Compound & System & Theory & Bond length H-N (at the defect) [Å] & Distance H···N (to the nearest acceptor that the defect's H faces) [Å] & Net spin moment [μB] \\
\hline
wurtzite aluminum nitride & magnesium-hydrogen pair ($\mathrm{Mg_{Al}}$–$\mathrm{H_{i}}$), Cs-symmetric defect, net charge 0 & DFT (r2SCAN) & 1.031 & 2.175 & 0 \\